TiSnPtS6 in Cm by r2SCAN+rVV10 (remark: doubtful) => hole effective mass m_h* harmonically averaged over directions 0.544 m_0
ordered Mg0.5Hg0.25Zn0.25Te in P3m1 by AM05 => hole effective mass m_h* harmonically averaged over directions 0.241 m_0
K2SBr5Cl in I4mm by hybrid DFT (HSE06) (remark: doubtful) => hole effective mass m_h* harmonically averaged over directions 1.508 m_0
CsRb3C4O4 in Amm2 by DFT-PBEsol (remark: doubtful) => hole effective mass m_h* harmonically averaged over directions 2.662 m_0